Computed values

MoO₃ adsorbed on the Mo (110) facet; optB88-vdW//rev-vdW-DF2 (remark: the same calculation in rev-vdW-DF2 missed its lab check on binding energies; some starts fell apart, so it may be short-lived); harmonic-oscillator adsorption free energy at 10 Pa, 200 °C: -4.80 eV; harmonic-oscillator adsorption free energy at 10 Pa, 300 °C: -4.52 eV; harmonic-oscillator adsorption free energy at 10 Pa, 400 °C: -4.24 eV